Calculated properties

At the r2SCAN meta-GGA level, the (100) surface of RuHfPb<sub>2</sub>O<sub>6</sub> (space group #87) (8.5 Å film) shows a net moment of 0.20 μB per atom. At the r2SCAN meta-GGA level, La<sub>2</sub>CaO<sub>2</sub> (space group #139) shows an energy of formation of -2.42 eV per atom. According to MACE-MPA-0 (machine-learned potential), a neutral Se interstitial in W3MoS7Se (space group Pm) (24-atom cell, from the pure elements) (remark: doubtful: it includes the strain energy of another functional's geometry) has a defect formation energy of 2.56 eV. According to HSE06 hybrid DFT, the (110) surface of Al<sub>5</sub>Ni<sub>3</sub>Pt<sub>2</sub> (space group #10) (8.2 Å film) has a work function of 4.50 eV. At the DFT-LDA level, Cu<sub>4</sub>Ag<sub>2</sub>Ni (space group #8) (remark: doubtful: it includes the strain energy of another functional's geometry) shows an energy of formation of 0.12 eV per atom. According to HSE03, the point defect Ni<sub>Mg</sub> (11-fold site) in β′-Mg<sub>9</sub>Si<sub>5</sub> (1 in 18) has a density of states within about 0.4 eV of the Fermi level of 0.196 states/eV per atom. At the r2SCAN+SOC level, Ti<sub>4</sub>C<sub>3</sub>Bi (space group #166) shows a volume of 13.1 Å³ per atom. At the r2SCAN meta-GGA level, the neutral point defect Vac<sub>Zr</sub> (15-fold site) in PdZr<sub>2</sub>Ge<sub>2</sub> (space group #12) (30-atom cell, from the pure elements) shows a defect formation energy of 3.50 eV. According to r2SCAN+D4, a neutral Cd vacancy in MgCd3Zn2O6 (space group R3) (24-atom cell) has a net spin moment of the cell of 2 μB and a largest spin moment on one atom of 0.454 μB. At the r2SCAN+D3(BJ)-ATM level, the (010) surface of Ti<sub>3</sub>C<sub>2</sub>O (space group #12) (13.6 Å film) shows a surface energy of 2.89 J/m². According to DFT (PBEsol), the point defect Zn<sub>As</sub> in AlMn<sub>4</sub>C<sub>2</sub>As (space group #187) (1 in 4) (remark: doubtful) has a net spin moment of the cell of 26.25 μB. At the r2SCAN meta-GGA level, the neutral point defect Vac<sub>Au</sub> (site 2 of 7) in InAu<sub>14</sub>Pd (space group #38) (32-atom cell) shows a density of states within about 0.4 eV of the Fermi level of 0.266 states/eV per atom. At the r2SCAN+rVV10 level, a neutral Hf vacancy (site 3 of 3) in Hf5TaRu6 (space group Immm) (24-atom cell) shows a density of states within about 0.4 eV of the Fermi level of 0.235 states/eV per atom. At the r2SCAN+SOC level, C49 hafnium digermanide shows a calculated band gap of 0.00 eV. In experiments on HfGe2 (Cmcm), the band gap is 0 eV (a metal, no gap). At the HSE06 hybrid DFT level, the (11-20) surface of InAuZr (space group #194) (4.8 Å film) (remark: doubtful: it includes the strain energy of another functional's geometry) shows a surface energy of 1.31 J/m². At the r2SCAN+D3(BJ) level, TiSe<sub>5</sub> (space group #63) shows an energy of formation of -0.64 eV per atom. At the HSE06 hybrid DFT level, the (100) surface of SnNbY (space group #129) (10.4 Å film) shows a work function of 3.81 eV. According to DFT-LDA, CaSn2 (space group R-3m) has a density of states within about 0.4 eV of the Fermi level of 0.222 states/eV per atom. At the EV93 level, a neutral Fe-on-S antisite in RbFeS2O8 (space group P-3) (36-atom cell) (remark: not the ground state; doubtful: the moment doesn't fit the electron count, so bands are partly filled on this k-mesh) shows a net spin moment of the cell of 15.12 μB and a largest spin moment on one atom of 3.981 μB. According to TM, TaW5Mo4 (space group P4/mmm) has a density of states within about 0.4 eV of the Fermi level of 0.495 states/eV per atom. At the HSE06 hybrid DFT level, Al<sub>2</sub>Ga<sub>5</sub>InAs<sub>8</sub> (space group #5) shows a hole mass (harmonic mean over directions) of 0.163 m_e and an energy of mixing from In3AlAs4 and Ga3AlAs4 in the I-42m structure of 7.283 meV/atom. According to r2SCAN+SOC, Ga2AlSb3 (space group P63mc) (remark: doubtful: it includes the strain energy of another functional's geometry) has an energy of formation of -0.23 eV per atom. According to DFT (PBEsol), the (010) surface of MnFeS3 (space group P21/m) (9.7 Å film) (remark: doubtful) has a net moment of 0.33 μB per atom. According to OFR2, the (100) surface of orthorhombic chromium monoboride (8.7 Å film) has a density of states within about 0.2 eV of the Fermi level of 0.780 states/eV per atom. According to HSEsol, the (001) surface of ZnAs<sub>2</sub> (zinc diarsenide) (space group #96) (19.3 Å film) (remark: doubtful: it includes the strain energy of another functional's geometry) has a surface energy of 0.45 J/m². According to r2SCAN meta-GGA, the point defect Mn<sub>Cr</sub> in CrHf<sub>2</sub>N<sub>3</sub> (space group #164) (1 in 8) has a density of states within about 0.4 eV of the Fermi level of 0.260 states/eV per atom, a spin polarisation near the Fermi level of -23.95 %, a net spin moment of the cell of 19.38 μB and a largest spin moment on one atom of 4.032 μB. At the r2SCAN+rVV10 level, a neutral S vacancy (next to 1 Re and 2 W) in W3ReS4Se4 (space group Pmm2) (24-atom cell) shows a net spin moment of the cell of 0.000 μB and a largest spin moment on one atom of 0.000 μB. At the r2SCAN meta-GGA level, the (010) surface of CoPS (cobalt phosphosulphide) (space group #31) (4.4 Å film) shows a mean distance to the nearest neighbour of 2.120 Å, a distance between the film's outermost nuclei of 3.925 Å and a shortest distance between two atoms of 2.085 Å. At the DFT-LDA level, the (110) surface of AlCoTaLi (space group #216) (4.2 Å film) (remark: doubtful: it includes the strain energy of another functional's geometry) shows a surface energy of 2.29 J/m². At the HSE06 hybrid DFT level, the neutral point defect Vac<sub>Te</sub> (6-fold site) in MgCaBaTe<sub>3</sub> (space group #63) (36-atom cell) shows a calculated widest gap near the Fermi level of 1.472 eV and a calculated gap between filled and empty levels of 1.472 eV. According to PET-OMat-S+D3(BJ) (machine-learned potential), AgBaSbSe<sub>3</sub> (space group #11) has an energy of formation of -0.83 eV per atom. According to DFT-LDA, the point defect Bi<sub>Ge</sub> (next to 1 Ge and 4 Rh) in Rh<sub>3</sub>IrY<sub>2</sub>Ge<sub>4</sub> (space group #21) (1 in 12) (remark: doubtful: it includes the strain energy of another functional's geometry) has a substitution energy of 2.00 eV.